Computed values

We ran DFT-LDA on the (100) Ga₂ZnV surface in I4̄m2, No. 119 (3.6 Å thick) and found that its calculated band gap E_g is 0.00 eV.
We ran r2SCAN meta-GGA on In₂AgCa₃ in P4/mmm, No. 123 and found that its calculated band gap E_g is 0.00 eV.
We ran GW (G₀W₀@r2SCAN) on a 2D sheet of Au₃TlO₆ in C2/m, No. 12 (1-layer-thick film) and found that its calculated band gap E_g is 3.81 eV.
We ran r2SCAN meta-GGA on the (001) surface of Cs2HgF4 in I4/mmm (7.1 Å film) and found that its calculated band gap E_g is 2.79 eV.